First-principles data

At the DFT-HSE06 level, an O vacancy near the interface of SiO2 on the polar faces of 4H-SiC (0.7 Å into the amorphous SiO2 from interface 2, the C face, (000-1), of 4H-SiC against SiO2) (remark: one site in one model; shallow levels aren't counted) shows a thermodynamically stable charge state over the entire 4H-SiC band gap of 0.00 e.